Simulation summary

With r²SCAN+rVV10, we obtain for a (110) slab of rubidium lithium lead oxide (RbLiPbO3) (space group No. 63) a γ_surf of 0.41 J/m^2.